1. Si(111) surface with each outermost Si atom capped by one F atom, surface Si atom (bonded to 3 Si, and to Cl of the adsorbate; 1.6 Å below the adsorbate-free surface's top heavy atom) beside reacted AlMe2Cl (turned into C2H6AlClF (with F from the slab, on Si)), surface concentration Γ = 0.87 nm⁻²: r2SCAN on r2SCAN+rVV10 geometries (remark: an idealized termination; other products may be lower) ground-state q_Bader(Si) 0.44 e, atoms-in-molecules (AIM) charge on Si with the core vacancy present and its charge counted -0.64 e
2. rutile germanium dioxide in P4_2/mnm, vacant Ge site adjacent to an As atom occupying a Ge lattice site, charge -2, spin 1/2, about C1 symmetry, nucleus: O with 3 Ge at 1.87 to 1.92 Å, 2.65 Å from the atom with the most spin: DD-PBE0 on HSE06 geometries ¹⁷O isotropic hyperfine coupling constant -4.32 MHz, ¹⁷O dipolar hyperfine coupling T (A∥ = a_iso + 2T) -3.84 MHz, ¹⁷O NQCC 7.62 MHz, net spin within the atom's Voronoi cell 0.018 electrons